Calculated properties

At the SCAN level, cubic GaIrTiMg in No. 216 shows a formation enthalpy of -0.74 eV per atom.

At the DFT-PBEsol level, tetragonal AlIn2NSb2 in No. 119 shows a lowest optical phonon frequency at Γ (imaginary shown as negative) of 30.54 cm-1.

According to MACE-MPA-0 (machine-learned potential), rhombohedral ordered Hg0.4Zn0.6S0.6Te0.4 in No. 160 has a lowest optical phonon frequency at Γ (imaginary shown as negative) of 19.55 cm-1.

According to DFT-r2SCAN, tetragonal Al2PtFe in No. 123 has a computed band gap E_g of 0.00 eV.

At the DFT-r2SCAN level, wurtzite MgSe (biaxial ε_∥ = +3.6%, (11-20) plane) shows an out-of-plane strain ε_⊥ for the (11-20) orientation of -3.067 %.

At the DFT-PBEsol level, YBS3 in C2/m (+2.25% biaxial strain in the (001) plane, other dimensions held) (remark: without LO-TO splitting) shows a maximum zone-center phonon frequency (no LO-TO splitting) of 658 cm-1.

At the MACE-MPA-0 (machine-learned potential) level, orthorhombic Sc3SeO2 in No. 71 (remark: without LO-TO splitting) shows a maximum zone-center phonon frequency (no LO-TO splitting) of 350 cm-1.

According to DFT-HSE06, orthorhombic Cd3Sr2O5 in No. 71 has a V/N of 15.3 A^3/atom.